Formula; Space group; System; Functional; Result
orthorhombic ZnV2O4(OH)2; Pnma, No. 62; -; r²SCAN+U; volume 9 Å³/atom
tetragonal CsK2TlNbO3F3; I4mm, No. 107; -; r²SCAN+rVV10; "shear modulus 16 GPa; Young's modulus 44 GPa"
K3Cu3P2; R-3m; -; r²SCAN+rVV10; "density 3.40 g/cm³; energy above competing phases -40 meV/atom; cohesive energy 3.18 eV/atom"
tetragonal Fe4BeAs2; I4/mcm, No. 140; -; r2SCAN meta-GGA; "density 7.14 g/cm³; energy above competing phases 23 meV/atom; cohesive energy 4.12 eV/atom; states at Fermi level 0.53 per eV per atom"
Ba26TmO26N; Fm-3m; temperature: 300; Boltzmann equation in PET-OMat, on a structure that the potential relaxed and DFT didn't; mean width of the phonons, as a share of their frequency, at 300 K by the Boltzmann equation in a learned potential 12.93 %
tetragonal Fe2SiB2; P4/mbm, No. 127; -; r2SCAN meta-GGA; volume 8 Å³/atom
L10 MnGa; P4/mmm; -; OFR2; net moment 1.3 μB/atom
trigonal In3N2; P3m1, No. 156; -; r²SCAN+rVV10; "mean surface energy of the equilibrium shape 0.88 J/m²; share of the equilibrium shape on its main form of face 51 %; flatness of the equilibrium shape 2.01; elongation of the equilibrium shape 1; sphericity of the equilibrium shape 0.82; formation energy of a 5 nm particle 0.073 eV per atom"